Within r²SCAN+rVV10, the reaction O-H* + InMe3 → O-InMe2* + CH4 (first ligand exchange) on OH-terminated amorphous SiO2 (4.1 OH nm⁻²) (lateral cell size 1.45 nm²) (remark: one patch of a glass that a learned potential made; charges from the smooth valence density) is found to have a q_Bader(reacting O) at the TS of -1.48 e, a q_Bader(reacting H) at the TS of 0.51 e, a q_Bader(reacting In) at the TS of 1.30 e and a q_Bader(reacting C) at the TS of -0.49 e.
The reaction Mo(CO)6 → Mo(CO)5* + CO at a full inhibitor layer of ethanethiol (bound by EtSH + OH* → C2H5S* + H2O; 4.5 per nm²), less one molecule per cell, on amorphous Al2O3 surface with an OH density of 7.2 nm⁻² (slab cell with a surface area of 1.11 nm²) was studied in r²SCAN+rVV10 (remark: one patch of a glass that a learned potential made; the slab has a lower form), where its net Bader charge of the reacting O atom at the TS equals -1.43 e, its net Bader charge of the reacting Mo atom at the TS equals 1.46 e and its net Bader charge of the reacting C atom at the TS equals 1.07 e.
Within r²SCAN+rVV10, the reaction O-H* + HfCp2Me2 → O-Hf(C5H5)2Me* + CH4 (HfCp2Me2 = bis(cyclopentadienyl)dimethylhafnium) at a full inhibitor layer of aniline (bound by aniline + OH* → C6H6N* + H2O; 4.2 per nm²), less one molecule per cell, on amorphous HfO2 surface with an OH density of 6.7 nm⁻² (slab cell with a surface area of 1.19 nm²) (remark: one patch of a glass that a learned potential made) is found to have a net Bader charge of the reacting O atom at the TS of -1.28 e, a net Bader charge of the reacting H atom at the TS of 0.50 e, a net Bader charge of the reacting Hf atom at the TS of 2.23 e and a net Bader charge of the reacting C atom at the TS of -0.41 e.